Simulation summary

We ran linear response in PBEsol on L12 YPt3 and found that its EPC constant λ is 0.28.
When Ti5Sn3Se (P63/mcm) is calculated with r²SCAN, the lowest principal value of ρ_e-ph at 300 K from the r2SCAN functional is 48.15 μΩ·cm, the ρ_max/ρ_min over crystal directions in r2SCAN is 1.8, the r2SCAN electron-phonon resistivity at 77 K in the Ziman approximation is 9.83 μΩ·cm, the phonon-limited (1/ρ)(dρ/dT) at T = 300 K from r2SCAN is 0.369 % per K, the r2SCAN Drude scattering time τ at 300 K is 15.0 fs and the plasma energy ħω_p (r2SCAN) is 2.18 eV.
We ran r²SCAN, of the electrons alone on antimony triiodide (C2/m) and found that its birefringence is 0.541 and its refractive index (RI) is 2.559. In experiments on SbI3 (R-3), the size of the birefringence is 0.46 (single crystal, at 700 nm, 295 K, uniaxial negative) and the refractive index is 2.78 (at 589 nm, 298 K).
We ran r²SCAN+rVV10 on NaTlAl2Se4 (I422) and found that its theoretical minimum direct energy gap is 2.88 eV.
We ran GGA-PBEsol on ScZr3Ni2 (Fmm2) and found that its E_form is -0.3 eV per atom.
We ran HSE06 on lead sulfide (I41/amd) and found that its theoretical minimum direct energy gap is 1.79 eV. Measurements on PbS (rocksalt, Fm-3m) find a smallest direct gap of 0.41 eV (300 K).
When LiZnP (F-43m) is calculated with vdW-DF3-opt2, the magnetic moment per atom is 0.0 μ_B/atom.
When AgBiTi2O6 (Cm) (gap: HSE06, wavelength: 1550, thickness: 500) is calculated with r²SCAN with independent particles and HSE06's gap, where absorption reaches 1 per μm (remark: by direct transitions alone, 0.19 eV above the indirect gap), the photon energy at which the absorption coefficient reaches 1 μm⁻¹ is 3.55 eV.
We ran r²SCAN+rVV10 on K3SnS3 (R-3) and found that its crystal density is 2.67 g/cm^3, its signed distance to the hull of all other phases (positive above) is 10 meV/atom and its E_coh is 3.42 eV per atom.
When half-Heusler FeZrTe is calculated with r²SCAN (remark: without LO-TO splitting), the top zone-centre optical mode is 237 1/cm.
We ran r²SCAN on zircon-type yttrium arsenate (I41/amd) and found that its theoretical bandgap is 4.9 eV.
We ran r²SCAN on MgVFe4Si2 (P4/mmm) (remark: the magnetic order is undecided) and found that its largest site-resolved magnetic moment is 0.13 Bohr magnetons, its saturation magnetisation μ_0M_s is 0.05 T, its unsigned degree of spin polarisation at E_F is 47 % and its energy change from FM to the most stable non-FM ordering is 1 meV per magnetic atom.
We ran GGA-PBEsol on Hf3Ir3Ge2Si (P-62m) and found that its cell volume per atom is 16 Å³/atom.
We ran r²SCAN+rVV10 on Cs2NaGaF6 (R-3m) and found that its E_form is -3.1 eV per atom.
We ran rev-vdW-DF2 on TlIrI6 (R-3) and found that its crystal density is 6.67 g/cm^3 and its Fermi-level density of states is 1.324 per eV per atom.
We ran r²SCAN+rVV10 on CaBi2O2F (P-3m1) and found that its cell volume per atom is 20 Å³/atom.